Calculated properties

compound & symmetry & case & method & remark & result \\
\hline
Ge (Fd-3m) substitutionally doped with 1.4×10²¹ cm⁻³ Al (3.12 at.%) & - & periodic dopants in charge state q = 0, undoped lattice parameters from r2SCAN, w/o SOC, CB edge taken as E$_c$(L) & LAK on r2SCAN geometries & not checked against measurements & VBM position above E$_F$ 0.464 eV; depth of E$_F$ below the CB edge 1.210 eV \\
Al & Fm-3m & in uniaxial strain normal to (110), lateral lattice held & r²SCAN & not checked against measurements; the functionals may not fail in the same way; in r2SCAN an instability sets in before the peak & uniaxial-strain ideal strength σ$_{ideal}$ at the first Cauchy stress maximum 12.0 GPa; ε$_{eng}$ at peak tensile stress 30 %; ideal strength divided by the uniaxial-strain modulus 0.078 \\
elementary step CHNH* + * → CNH* + H* on Rh(111) & - & - & r2SCAN+rVV10//rev-vdW-DF2 & not checked against measurements; the slab's lower magnetic state isn't used & ΔE$_{rxn}$ (species adsorbed separately) 0.01 eV \\
fcc Cu(111) / L12 Al3Sc(111) junction & - & layers listed bottom to top, 16:3 commensurate supercell, up to 0.5% strain, close-packed directions misaligned by 30° between successive crystals & r²SCAN & an idealized interface & net Bader charge of the lower Cu normalized to interface area -6.0 e/nm²; Bader-partitioned net charge per unit area of the upper Al$_3$Sc 6.0 e/nm² \\
diffusion of Cu along the fcc Au Σ5 (310)[001] symmetric tilt GB & - & - & r²SCAN & this method missed its lab check; may depend on the cell's width & activation enthalpy of diffusion in the [1$\bar{3}$0] direction, including any defect formation enthalpy 0.91 eV; minimum activation energy over directions, referenced to bulk diffusion -0.28 eV; activation enthalpy of s·δ·D$_{gb}$ relative to volume diffusion, lowest-energy direction -0.51 eV \\
InP & F$\bar{4}$3m, No. 216 & Si on In's site at the P core of the 30° Shockley partial, Burgers vector 1/6⟨112⟩, line along ⟨110⟩, glide plane (111), core structure: glide set, with its core atoms paired along the line, one defect per 16.7 Å of line & r²SCAN & - & d$_{NN}$(Si), bulk, q = +1 2.31 Å; Lowdin charge of Si, bulk defect in charge state +1 0.48 e \\
low-density amorphous InGaZnO$_4$ (5.24 g/cm³) & - & O atom (bonded to 2 In and 2 Zn; 3.43 Å from the defect) at interstitial H (charge +1; as a hydroxyl; nearest metals Zn at 2.5 Å, Zn at 2.6 Å, Zn at 2.6 Å, In at 2.7 Å and In at 3.2 Å) & LAK on r2SCAN geometries & such values missed their lab check; a learned potential made the glass; includes a lasting rearrangement of the glass & ¹⁷O quadrupolar coupling constant C_Q 1.19 MHz \\
gas-phase dissociative ionization e⁻ + P(OEt) → P + OEt⁺ (rearranged) + 2 e⁻ & - & - & r2SCAN-D4//ωB97X-D3(BJ) & not checked against measurements & thermodynamic energy threshold E$_{thr}$ at 0 K 9.63 eV \\
Si–N bond cleavage in the silicon oxynitride cluster model Si(OSiH$_3$)(NH$_2$)$_2$-NHSiH$_3$ by F⁻ in aqueous solution & - & 3 added explicit waters, c(etchant) = 1 mol/L, along the associative path & LC-ωPBE-D3(BJ)/SMD//B3LYP-D4 & this method missed its lab check; the change with temperature is unreliable; ωB97M-V's Si-N barriers are far below those from measured etch rates & log10 of the pseudo-first-order Eyring rate constant per bond in s⁻¹ at 80 °C and 1 mol/L etchant -1.5 \\
V_O with added H near the a-HfO$_2$/a-InGaZn$_4$O$_7$ interface & - & 0.6 Å into the a-InGaZn$_4$O$_7$ from interface 1 & HSE06 & one site in one model; a nearby site is lower; a lower state of another sort isn't counted; includes a wider rearrangement of the stack; a lower structure may be missing; the passivant doesn't stay bonded at the defect; its depth differs with its charge; not checked against measurements & dissociation energy for release of a free H atom, defect charge q = +2 in both initial and final states 1.45 eV; H binding energy with E$_F$ at the valence band edge of a-InGaZn$_4$O$_7$ (free-atom reference, positive = bound) 6.38 eV; energy released on binding a free H atom, with the Fermi level at mid-gap of amorphous InGaZn$_4$O$_7$ 5.14 eV; H binding energy with E$_F$ at the conduction band edge of a-InGaZn$_4$O$_7$ (free-atom reference, positive = bound) 3.90 eV \\
bare Mo(110) & - & N atom (in C6H6N; bonded to H and C, and to 2 Mo of the surface) of the adsorbed product of the step aniline → NHPh* + H* (aniline dissociates at a bond to H), coverage 0.89 per nm² & r2SCAN ΔSCF on r2SCAN+rVV10 geometries & its lab check passed, but had no case like this; the product may have lower forms & N 1s core-electron binding energy (CEBE) from E$_F$ on a scale anchored to one measured line 398.49 eV \\
gas-phase dissociation NiCpF⁻ → NiCp + F⁻ & - & - & ωB97M-V//ωB97X-D3(BJ) & not checked against measurements; the double hybrid and the other functionals disagree & ΔE$_{diss}$(0 K) 3.01 eV \\
amorphous SiOₓ with x = 1.5 (modelled as Si44O66) & - & reaction Si-O + H2O → Si-OH + H-O of one molecule with one Si-O bond, at one 1.65 Å bond picked for a low transition state, with the attacked Si bonded to 3 O and 1 Si, and the leaving O to 2 Si at an angle of 121° to the bond & PBE0-D3(BJ) on r2SCAN+rVV10 geometries & the glass is a bond-switching model & calculated gamma-point energy gap of the simulation cell before exposure to the molecule 4.65 eV; calculated zone-centre energy gap of the cell before the neighbouring molecule reacts 4.62 eV; calculated HOMO–LUMO gap of the product cell at Γ 4.41 eV \\
bare Co(0001) & - & surface Co atom (bonded to H and 9 Co, and to P of the adsorbate; 0.1 Å above the adsorbate-free surface's top heavy atom; one of 2 alike) beside reacted PH3 (split into PH2 (on Co) and H (on Co)), coverage 1.19 per nm² & r2SCAN ΔSCF on r2SCAN+rVV10 geometries & its lab check passed, but had no case like this; its calibration, in a metal, may not carry over; other products may be lower; about the mean of a spin-split line & Co 2p3/2 core-electron binding energy (CEBE) from E$_F$ on a scale anchored to one measured line 778.39 eV \\
amorphous HfO2 & - & reaction Hf-O + H2O → Hf-OH + H-O of one molecule with one Hf-O bond, at one 2.21 Å bond picked as typical, with the attacked Hf bonded to 6 O, and the leaving O to 4 Hf at angles of 92°, 97° and 121° to the bond & rev-vdW-DF2 on r2SCAN+rVV10 geometries & barely checked against measurements; a learned potential made the glass; other bonds change too; probably about 0.2 eV too low, to judge by coupled cluster on molecules; the search is unsure in glasses with a metal & E$_{TS}$ (vs. free gas + empty glass) 1.47 eV; reaction barrier measured from the molecule's most stable state beside the bond 0.49 eV \\
process SCl$_3$(g) + e⁻ → SCl$_2$(g) + Cl⁺(g) + 2e⁻ & - & - & PBE0-D3(BJ)//ωB97X-D3(BJ) & not checked against measurements & thermodynamic energy threshold E$_{thr}$ at 0 K 13.93 eV \\
MnP-type NiSi & Pnma & B on Si's site & PBEsol & not checked against measurements & defect relaxation volume -6.2 Å^3; biaxial strain coefficient of the formation energy, (001) plane, tensile strain positive 131 meV/%; strain derivative of the defect formation energy under uniaxial tension along [100] 1 meV/% \\
gas-phase reaction Si(CH3)3(OH) → Si(CH3)2(OH) + CH3 & - & - & a collision-limit estimate on CCSD(T)//PBE0-D3(BJ) with Lindemann falloff & not checked against measurements & log10 of an upper bound on the rate constant in s⁻¹ at 300 °C, in 100 Pa of N$_2$ -16.7 \\
corundum (Al$_2$O$_3$) & - & substitutional F impurity at the O site & r2SCAN with HSE06 band edges & a charge may not be stable; the host's gap may be too narrow; the carriers probably lie mostly on the host's atoms; this method missed its lab check & trap level E$_t$ − E$_v$ (+/-) 7.67 eV; trap depth E$_c$ − E$_t$ (+/-) 0.44 eV \\
bixbyite In$_2$O$_3$ & - & substitutional Hf impurity at the In site, In position of site symmetry C2, defect charge +1, defect density 1E20/cm³, electron-phonon scattering not included & PBEsol (partly with r2SCAN force constants) + T-matrix and Boltzmann transport & the same calculation in r2SCAN missed its lab check on dopants that give free carriers; the defect's scattering is probably a little low & k$_L$ (T = 200 K) 20.5 W/m·K; k$_L$ (T = 400 K) 8.91 W/m·K; k$_L$ (T = 600 K) 5.95 W/m·K \\
the gas-phase reaction [ScBr3]2 → 2 ScBr3 & - & - & a collision-limit estimate on ωB97M(2)//PBE0-D3(BJ) & not checked against measurements & upper-limit estimate of log10(k$_∞$ / s⁻¹) at T = 200 °C -3.3; upper-limit estimate of log10(k$_∞$ / s⁻¹) at T = 300 °C 0.6; upper-limit estimate of log10(k$_∞$ / s⁻¹) at T = 400 °C 3.3 \\
α-cristobalite SiO2(101) with 4.9 single silanols per nm² & - & C atom (in C2H7O3Si; bonded to 3 H and O; one of 2 alike) of the adsorbed product of the step O-Si(nPr)(OMe)2* + H2O → O-Si(OH)(OMe)2* + C3H8 (earlier: Si(nPr)(OMe)3 binds at O-H and loses OMe as MeOH), coverage 0.61 per nm² & HSE06 ΔSCF on r2SCAN+rVV10 geometries & not checked against measurements; the product may have lower forms & core-level C 1s binding-energy shift (relative to C bonded to 3 H and O in gaseous Si(nPr)(OMe)3) -0.16 eV \\
β-Si$_3$N$_4$(0001) (6.0 NH$_2$/nm², 6.0 NH/nm²) & - & W atom (in F5H5HfN3W; bonded to N and 5 F) of the adsorbed product of the step Hf-N-H* + WF6 → Hf-N-WF5* + HF (earlier: HfCl4 binds at N-H and loses Cl as HCl, then NH3 replaces the grafted group's Cl with NH2, releasing HCl (three times)), adsorbate coverage of 0.67 per nm² & r2SCAN+rVV10 & the product may have lower forms & bond distance R(W–N) 1.75 Å; d$_{min}$(W–F) 1.87 Å; max. W-F bond distance 2.05 Å; height above the topmost non-hydrogen atom of the adsorbate-free surface 2.6 Å \\
non-polar Pbcn phase of HfO$_2$ with 6.25% of the cations replaced by Sc and 1.56% of the O sites vacant for charge compensation & - & stress-free, Hf$_{30}$Sc$_2$O$_{63}$ SQS supercell, one configuration & r2SCAN+rVV10 & not checked against measurements & pseudocubic lattice parameter, shortest axis 4.917 Å; median of the three pseudocubic lattice parameters 5.202 Å; largest pseudocubic lattice parameter 5.680 Å \\